Simulation summary

Task: estimate the vdW-DF-cx result for ordered NiMo$_{0.75}$W$_{0.25}$O$_{4}$ [#5].
Answer: net magnetization 0.3 μB per atom

Task: estimate the rVV10 result for C$_{3}$H$_{6}$NSb [#15].
Answer: lowest q = 0 optical phonon frequency ν$_{opt}$ (minus sign if imaginary) 23.85 cm^-1

Q: What does LMBJ give for AgZn$_{2}$GaS$_{2}$Se$_{2}$ [#8] (remark: doubtful)?
A: The directionally averaged hole effective mass (harmonic mean) is 0.948 m0.

Task: estimate the PBEsol result for LaLu$_{2}$NbO$_{7}$ [#63].
Answer: volume per atom 13 Å³/atom

Task: estimate the PBEsol+DMFT result for TiMoS$_{2}$Te$_{2}$ [#156].
Answer: maximum PM-phase persistent d-shell moment 0.136 μ_B and largest unscreened (instantaneous) d-shell local moment 1.779 μ_B

Q: What does HSEsol give for CaAl$_{2}$S$_{4}$ [#97] (ε_[100] = +0.8%, uniaxial) (remark: doubtful)?
A: The directionally averaged hole effective mass (harmonic mean) is 1.028 m0.

Q: What does TPSS give for SrMnSb2 [P4/nmm] (-0.75% biaxial strain in the (001) plane)?
A: The net magnetization is 0.0 μB per atom.

Task: estimate the r2SCAN result for NiAu$_{2}$ [#139].
Answer: reflectance at 589 nm 60.48 %, refractive index at 589 nm 2.490, extinction coefficient k at 589 nm 3.608 and extinction coefficient k at 193 nm 1.645

Q: What does r2SCAN+D3(BJ) give for Ti$_{2}$PtSe$_{6}$ [#12] (external pressure of 6 GPa)?
A: The density of electronic states g(E) within roughly 0.2 eV on either side of the Fermi level is 0.135 states/eV per atom.

Q: What does PBEsol+D3 give for In3Se2S [P3m1] (remark: doubtful: it includes the strain energy of another functional's geometry)?
A: The formation enthalpy is -0.5 eV/atom.

Task: estimate the SevenNet-0 (machine-learned potential) result for ordered Hf$_{0.5}$Zr$_{0.25}$Ti$_{0.25}$Si [#6] (remark: without LO-TO splitting).
Answer: highest Γ-point phonon frequency 363 cm^-1

Q: What does rev-vdW-DF2 give for Pt$_{3}$TiTeSe$_{7}$ [#156] (external pressure of 1 GPa)?
A: The volume per atom is 21 Å³/atom.

Task: estimate the r2SCAN result for Ca$_{2}$ZnSn [#225].
Answer: calculated density 4.113 g cm⁻³, nearest-neighbor distance averaged over all atoms 3.260 Å, unit-cell parameter a 7.529 Å and avg. NN distance at the Zn site (8 neighbors) 3.260 Å

Q: What does PBEsol give for RhCo2Ir2Al5 [P4/mmm] (on the lattice of RhCo2Ni2Al5)?
A: The density of electronic states g(E) within roughly 0.2 eV on either side of the Fermi level is 0.275 states/eV per atom, the spin polarisation in the vicinity of the Fermi level is 4.76 %, the G$_{Hill}$ is 147.3 GPa, the Hill-averaged Young's modulus is 375.0 GPa, the elastic stiffness c11 is 449.9 GPa and the elastic stiffness c12 is 192.7 GPa.

Q: What does HSE06 give for Bi$_{2}$SbS$_{4}$ [#74]?
A: The calculated energy band gap is 0.0 eV.

Q: What does CAM-B3LYP give for PbSnTeSe [Pmm2] (-1.5% uniaxial strain along [100]) (remark: doubtful)?
A: The calculated energy band gap is 2.7 eV.